copper (Cu) (space group Fm3̄m, No. 225), substitutional-interstitial Ta-H pair (Ta on the Cu site), 108-atom host supercell / RPBE on rescaled r2SCAN geometries (remark: not checked against measurements; only an order of magnitude, with no vibrational entropy) / log₁₀ K_pair at 100 °C (dilute-limit equilibrium ratio of pair concentration to the product of isolated-solute concentrations, all per host atom) 2.4 / log₁₀ K_pair at 400 °C (dilute-limit equilibrium ratio of pair concentration to the product of isolated-solute concentrations, all per host atom) 2.0
Al (space group Fm-3m), Ru-O pair (Ru on Al's site and interstitial O), 108-site supercell / PBEsol on rescaled r2SCAN geometries (remark: not checked against measurements; takes r2SCAN's k-mesh correction, which is too large for this functional; may not be converged with the k-mesh; only an order of magnitude, with no vibrational entropy) / log₁₀ K_pair at 100 °C (dilute-limit equilibrium ratio of pair concentration to the product of isolated-solute concentrations, all per host atom) 2.2 / log₁₀ K_pair at 400 °C (dilute-limit equilibrium ratio of pair concentration to the product of isolated-solute concentrations, all per host atom) 1.8